Computed values

Crystal	Symmetry	Case	Method	Remark	Result
perovskite bismuth indate	Pna2_1	+1.6% strain along the [010] axis, no transverse cell relaxation	DFT (PBEsol)	doubtful	directionally averaged hole effective mass (harmonic mean) 3.021 m_e
tetragonal Tl2K3Br5	I4/mmm	-	r2SCAN meta-GGA	-	directionally averaged hole effective mass (harmonic mean) 0.596 m_e
monoclinic PdBaSe2O6	C2/c	-	LMBJ	-	directionally averaged hole effective mass (harmonic mean) 3.204 m_e
trigonal SnSi4C5	P3m1	-	HLE17	-	directionally averaged hole effective mass (harmonic mean) 0.613 m_e
orthorhombic magnesium tetraboride	Pnma	-	MS-PBEl	-	directionally averaged hole effective mass (harmonic mean) 0.270 m_e
cubic C4H12Br4FeAs	F-43m	-	HSE06+D3	-	directionally averaged hole effective mass (harmonic mean) 1.565 m_e; maximum local spin moment 3.949 μ_B
rhombohedral Zn7CdTe8	R3m	-	r2SCAN meta-GGA	-	directionally averaged hole effective mass (harmonic mean) 0.359 m_e
orthorhombic AuCs2As	Cmcm	at the lattice parameters of Cs2AuSb	TASK	-	directionally averaged hole effective mass (harmonic mean) 1.393 m_e
monoclinic C3H3BrN2O3	P2_1/m	-	r²SCAN+rVV10	doubtful	directionally averaged hole effective mass (harmonic mean) 2.674 m_e
triclinic CH3N3O2Se	P-1	at the lattice parameters of CH3N3O2S	r²SCAN+D3(BJ)	doubtful	directionally averaged hole effective mass (harmonic mean) 3.452 m_e
monoclinic Ag4Y4Se3STe4	Pm	-	r2SCAN meta-GGA	-	directionally averaged hole effective mass (harmonic mean) 0.845 m_e
hexagonal beryllium nitride	-	ε_biax = -1.5% in the (0001) plane	r2SCAN meta-GGA	-	directionally averaged hole effective mass (harmonic mean) 0.786 m_e; E_strained − E_unstrained 6.165 meV atom⁻¹; mean in-plane stress (negative in compression) -9.572 GPa